- (0001)-oriented β-Si₃N₄ with surface concentrations of 6.0 × 10¹⁴ NH₂/cm² and 6.0 × 10¹⁴ NH/cm², N atom (in C6H18N3Ti; bonded to 2 C and Ti; one of 3 alike) of the adsorbed product of the step N-H* + Ti(NMe2)4 → N-Ti(NMe2)3* + HNMe2, coverage 0.67 per nm²: r2SCAN ΔSCF on r2SCAN+rVV10 geometries (remark: not checked against measurements; the product may have lower forms) N 1s binding energy minus that of N bonded to 2 C and Ti in gas-phase Ti(NMe2)4 -0.78 eV, initial-state part of the N 1s shift (relative to N bonded to 2 C and Ti in gaseous Ti(NMe2)4) 0.02 eV, final-state (screening) part of the N 1s shift (relative to N bonded to 2 C and Ti in gaseous Ti(NMe2)4) -0.80 eV
- (101) face of alpha-cristobalite SiO₂ carrying 4.9 hydroxyls per square nanometre as single silanols, N atom (in C6H20HfN3O3Sn; bonded to 2 C, Sn and Hf) of the adsorbed product of the step Sn-O-H* + Hf(NMe2)4 → Sn-O-Hf(NMe2)3* + HNMe2 (earlier: SnCl4 binds at O-H and loses Cl as HCl, then H2O replaces the grafted group's Cl with OH, releasing HCl (three times)), coverage 0.61 per nm²: r2SCAN ΔSCF on r2SCAN+rVV10 geometries (remark: not checked against measurements; the product may have lower forms) N 1s XPS peak shift in binding energy, with N bonded to 2 C and one Hf in vapor-phase Hf(NMe2)4 set to zero 1.59 eV, initial-state contribution to the N 1s core-level shift relative to N bonded to 2 C and Hf in gas-phase Hf(NMe2)4 2.28 eV, N 1s binding-energy shift due to final-state effects, relative to nitrogen bonded to 2 C and Hf in gaseous tetrakis(dimethylamido)hafnium -0.69 eV